triclinic Ca<sub>2</sub>MnN<sub>3</sub> (No. 2), (001) face, 17.3 Å film
functional: PBEsol+DMFT
maximum PM-phase persistent d-shell moment: 1.033 μB
max. instantaneous d moment: 2.029 μB

orthorhombic NbSn (No. 63), (001) face, 11.1 Å film
functional: PBEsol+DMFT
maximum PM-phase persistent d-shell moment: 0.239 μB
max. instantaneous d moment: 1.820 μB
quasi-particle mass in units of the bare band mass: 1.173

rhombohedral CoNi<sub>3</sub>Pd (No. 160), (11-20) face, 3.8 Å film
functional: PBEsol+DMFT
maximum PM-phase persistent d-shell moment: 1.637 μB
max. instantaneous d moment: 1.899 μB
quasi-particle mass in units of the bare band mass: 4.246

trigonal BaO<sub>8</sub>RuV<sub>2</sub> (No. 164), Mo at the vanadium position (Mo<sub>V</sub>), 1 in 6
functional: PBEsol+DMFT
maximum PM-phase persistent d-shell moment: 1.327 μB
max. instantaneous d moment: 1.825 μB